Simulation summary

When the (013) surface of MgNbB4 (Immm) is calculated with r2SCAN, the surface energy γ is 2.89 J/m^2.